With r2SCAN+rVV10, we obtain for the ligand transfer F* + Sn(CH3)4 → CH3* + SnF(CH3)3, which hands CH3 to a top Hf atom (originally bonded to 6 F) on (100)-oriented HfF4 surface (periodic surface cell, 1.52 nm² in area) a new C–Hf bond length in the product of 2.16 Å.